We ran PBEsol ΔSCF on r2SCAN+rVV10 geometries on a surface Mo atom (bonded to H and 10 Mo, and to Si of the adsorbate; 0.1 Å above the adsorbate-free surface's top heavy atom; one of 2 alike) beside reacted SiH2I2 (split into Si (on Mo), 2 × H (on Mo) and 2 × I (on Mo)) on bare Mo(110) (coverage 0.89 per nm²) (remark: its lab check passed, but had no case like this; other products may be lower) and found that its Fermi-referenced Mo 3d5/2 XPS binding energy calibrated to a single measured peak is 227.74 eV and its binding energy offset of the molybdenum 3d5/2 photoemission peak from the substrate's own peak is -0.15 eV.